Computed values

Calculations on the initial uptake of bis(ethylcyclopentadienyl)ruthenium after the inhibitor acetylacetone (enol) (100 Pa; a full layer wherever it stays) on bare Mo(110) versus methylated amorphous SiO2 (a model of SiOCH), with 2.8 Si-CH3 and 1.4 OH per nm² (precursor pressure at the surface 10 Pa) with transition-state theory on r²SCAN+rVV10 (no better than guessing on published processes) (remark: this method missed its lab check on sticking probabilities; first steps on ideal surfaces, not a film's selectivity; one patch of a glass that a learned potential made; the limits are for a further step that takes 1 s or no time; the slab may have a lower form; this approach missed its lab check on selectivity; uptake on Mo(110) may be too high; uptake on SiOCH may be too high) yield a lower limit of log10 of the uptake rate on Mo(110) over that on SiOCH (150 °C) of -7.5 and a upper limit of log10 of the uptake rate on Mo(110) over that on SiOCH (150 °C) of -3.5.